Formula; Symmetry; System; Functional; Result
(0 1 0) Cd4ZnS4Se surface; Imm2; 4.1 Å thick film; r2SCAN+D3(BJ); ionisation energy 6.00 eV
(1 1 0) CuSnSb2 surface; I-42d; 4.3 Å thick film; r2SCAN+SOC; workfunction 4.69 eV